Calculated properties

Compound  Space group  Case  Theory  Remark  Result
orthorhombic V2CSn  Ama2  -  HSE06  -  DOS within ~0.2 eV of EF 0.390 states/eV per atom
tetragonal La2RhIn4Pb2  I4/mmm  -  PBEsol  -  enthalpy of formation -0.53 eV per atom
post-perovskite CaPtO3  -  +1.5% shear deformation between [100] and [010]  TASK  doubtful: the differences between the cells may be largely numerical noise or rounding  electron effective mass m* 1.19 m₀
orthorhombic Ti5Al  Cmmm  -  LDA  doubtful: the average over energy may be far from the value at the Fermi level itself, and can even change the other way  DOS within ~0.2 eV of EF 1.323 states/eV per atom
AsF3  Ama2  -  MACE-MPA-0+D3(BJ) (machine-learned potential)  doubtful: it relaxed to a cell whose proportions differ from the given one's by over 8%  mean atomic volume 18.1 Å³ per atom
Ti3S4Te2  P-3m1  -  sX-LDA  -  theoretical energy gap 0.00 eV
rhombohedral Li2CaAg2As2  R-3m  under uniaxial strain of +1.5% in the [0001] direction  r2SCAN  -  mean atomic volume 19.0 Å³ per atom
AgCu3Bi3  I4mm  -  r²SCAN+SOC  -  theoretical energy gap 0.00 eV
monoclinic WTiV2O8  Cm  -  PET-OMat-S (machine-learned potential)  -  modulus of rigidity (Hill average) 57.45 GPa; Hill-averaged Young's modulus 153.5 GPa; Hill-averaged Poisson ratio 0.336; speed of sound (longitudinal, polycrystalline) 6.837 km/s; polycrystalline shear wave velocity 3.399 km/s; elastic-constant Debye temperature TD 484.9 K
rhombohedral CsS3Cl  R3m  -  PBEsol  -  mean atomic volume 39.0 Å³ per atom
orthorhombic Zn2Pb3S3Se2  Imm2  -  PET-OMat-S (machine-learned potential)  without LO-TO splitting  ω_max(Γ) 251 cm-1
monoclinic BaCdTiSe4  P21/m  +2% isotropic strain within the (100) plane  r2SCAN  -  lattice constant a 6.340 angstrom; lattice parameter b 7.699 angstrom; c-axis lattice parameter 8.951 angstrom; mass per unit volume 4.829 g cm⁻³; mean distance to the closest neighbouring atom 2.556 angstrom; smallest first-neighbour distance of titanium 2.387 angstrom